r2SCAN run on rocksalt InTe, In-site Ir, 1/16 substitution finished: unit cell dimension a = 6.200 Å, avg. dopant–NN distance (6 neighbors) = 2.735 Å, per-atom volume change ΔV/V0 = -1.448 %